Simulation summary

## Cr2TiTa2C5 in R3m, V substituting for Ti, 1 in 4
DFT (PBEsol) results
remark: not the ground state; doubtful: the cells may differ in a second way, such as a distortion that only some of them made, so their differences needn't come from the stated change
electronic density of states near the Fermi level (within about 0.4 eV): 0.501 states/eV per atom
spin polarization near the Fermi level: 29.81 %
largest atomic spin magnetic moment: 1.346 Bohr magnetons

## Pb3SnS4 in P2_1/m, neutral tin vacancy (V_Sn), 32-atom supercell, referenced to the pure elements
PET-OMat-S (machine-learned potential) results
formation energy: 1.4 eV

## Zr2ZnSi (010) surface in Amm2, thickness t = 7.6 Å
DFT (PBEsol) results
work function φ: 3.8 eV

## Mn4FeNi5 (100) surface in C2/m, thickness t = 11.5 Å
hybrid DFT (HSE06) results
work function φ: 3.8 eV